{"formula": "low-density a-InGaZnO4 model with ρ = 5.24 g·cm⁻³", "case": "Zn atom (neighbours O at 1.98, 1.99 and 2.01 Å; H at 1.73 Å; nearest metal Ga at 3.13 Å; 1.73 Å from the defect) at interstitial H (charge -1; as H on metal; nearest metals Zn at 1.7 Å, Zn at 1.8 Å, Zn at 3.5 Å, Ga at 3.6 Å and In at 3.7 Å)", "xc": "r2SCAN meta-GGA", "remark": "such values missed their lab check; a learned potential made the glass; usually not the lowest form at this charge; includes a lasting rearrangement of the glass", "zinc-67 quadrupolar coupling C_Q [MHz]": -8.6, "quadrupole asymmetry parameter η": 0.24}
{"formula": "Mo", "sg": "Im-3m, cubic", "case": "copper on a molybdenum site at a coherent twin boundary (CTB) on (112)", "xc": "PBEsol on r²SCAN geometries", "remark": "not checked against measurements", "segregation energy at the site closest to the fault plane (negative = bound) [eV]": -0.071, "segregation energy at the lowest-energy site near the fault (negative = bound) [eV]": -0.324}
{"formula": "a single W adatom at a B step (with a triangular microfacet) of Rh(111)", "xc": "transition-state theory on r²SCAN+rVV10 with PBEsol's prefactor", "remark": "this method missed its lab check on barriers; the adatom is metastable, as it's lower once it enters or rearranges the surface; the slab's magnetism may be an artefact", "jump rate per path parallel to the step at its foot, 25 °C [s⁻¹]": 1000, "jump rate per path parallel to the step at its foot, 100 °C [s⁻¹]": 72000, "jump rate per path parallel to the step at its foot, 250 °C [s⁻¹]": 9.4e+06, "jump rate per path parallel to the step at its foot, 400 °C [s⁻¹]": 1.4e+08}
{"formula": "CFO adsorbed on Ru(0001)", "xc": "optB88-vdW//rev-vdW-DF2", "remark": "the same calculation in rev-vdW-DF2 missed its lab check; some starts fell apart, so it may be short-lived", "formation energy relative to H2O(g), CH4(g), HF(g) and H2(g) [eV]": 1.30}
{"formula": "gaseous Rh(thd)⁻", "case": "doublet, anion of: (2,2,6,6-tetramethyl-3,5-heptanedionato)rhodium", "xc": "ωB97M-V//ωB97X-D3(BJ)", "remark": "a ground state's spin is unsure; spin-contaminated", "electronic energy difference E(quartet) − E(doublet) [eV]": 0.08}
{"formula": "tBuOH adsorbed on bare anatase TiO2(101)", "case": "coverage 0.86 per nm², intact", "xc": "HSE06-D3//r²SCAN+rVV10", "binding energy to the surface (negative if bound) [eV]": -1.30}
{"formula": "Si(001)-(2×1)-H surface in which the nearest equivalent top-layer site not bonded to the reaction site holds one Ga atom", "case": "reaction H* + H* → H2(g) (recombinative desorption) at neighbouring atoms of two dimers in one row (Si-H and Si-H), no H on Ga, 2.36 nm² cell", "xc": "RPBE//r²SCAN+rVV10", "remark": "not checked against measurements", "reaction energy ΔEr to the isolated products [eV]": 2.07, "ΔE_rxn (adsorbed products, before desorption) [eV]": 2.09, "desorption energy of the gas-phase product [eV]": -0.02}
{"formula": "hydroxylated α-cristobalite SiO2(101) (single silanols, 4.9 OH/nm²)", "case": "O atom (in C10H11HfO; bonded to H and Hf; accepting an H bond from O, donating an H bond to O) of the adsorbed product of the step O-Hf(C5H5)2Cl* + H2O → O-Hf(C5H5)2(OH)* + HCl (earlier: HfCp2Cl2 binds at O-H and loses Cl as HCl), coverage 0.61 per nm²", "xc": "HSE06 ΔSCF on r²SCAN+rVV10 geometries", "remark": "its lab check passed, but had no case like this; the product may have lower forms", "O 1s binding energy (referenced to the vacuum level of the adsorbate-free surface, calibrated to one measured line) [eV]": 536.82, "O 1s core-level shift with respect to the substrate line [eV]": -1.13}